r²SCAN run on Er3HfN4 [Cmmm], neutral N vacancy (remark: 4f moments left out) finished: M_tot(with vacancy) − M_tot(pristine) = 0.00 Bohr magnetons
r2SCAN+rVV10 run on LiGeSbTe3 [#1], neutral V_Te finished: M_tot(with vacancy) − M_tot(pristine) = 0.00 Bohr magnetons
r2SCAN+rVV10 run on Cu2GaBSe4 [#82], neutral V_Ga finished: M_tot(with vacancy) − M_tot(pristine) = 0.00 Bohr magnetons
r²SCAN run on Ca2MnPt2 [#71], neutral V_Mn finished: M_tot(with vacancy) − M_tot(pristine) = 4.26 Bohr magnetons
r²SCAN run on FeCoPd6 [#123], neutral V_Fe finished: M_tot(with vacancy) − M_tot(pristine) = -3.32 Bohr magnetons
r2SCAN+rVV10 run on ZnAl2Te4 [I-42m], neutral Al vacancy finished: M_tot(with vacancy) − M_tot(pristine) = 1 Bohr magnetons
r²SCAN run on pyroxene-type BiGaO3, neutral V_Ga finished: M_tot(with vacancy) − M_tot(pristine) = 1 Bohr magnetons
r²SCAN run on Al2VO5 [C2/c], neutral Al vacancy finished: M_tot(with vacancy) − M_tot(pristine) = 1 Bohr magnetons
r²SCAN run on Ti3Ge2 [#127], neutral V_Ti finished: M_tot(with vacancy) − M_tot(pristine) = 3.23 Bohr magnetons
r²SCAN run on NaCaPd2Si [#5], neutral V_Ca finished: M_tot(with vacancy) − M_tot(pristine) = 0.00 Bohr magnetons
r2SCAN+rVV10 run on Pr2InTe [#63], neutral V_In (remark: 4f moments left out) finished: M_tot(with vacancy) − M_tot(pristine) = 0.00 Bohr magnetons
r²SCAN run on Ca2Eu2In2N [I41/amd], neutral N vacancy finished: M_tot(with vacancy) − M_tot(pristine) = 1.92 Bohr magnetons